Simulation summary

We ran r2SCAN on BaNi2Ga in R-3m (remark: doubtful) and found that its unit-cell parameter c is 16.45 angstrom. When zeta-Nb₄C₃ is calculated with r2SCAN (remark: doubtful), the unit-cell parameter c is 30.49 angstrom. Experiment gives it a = 3.14, c = 30.1 Å (laitakarite type). When monoclinic Ag₂Zn₂InGa in Pm, No. 6 is calculated with r2SCAN, the unit-cell parameter c is 6.598 angstrom, the calculated density is 8.298 g/cm³, the avg. NN distance r_NN is 2.730 angstrom, the β (conventional cell) is 91.64 degrees and the mean nearest-neighbour (NN) distance of zinc for a coordination number of 12 is 2.916 angstrom.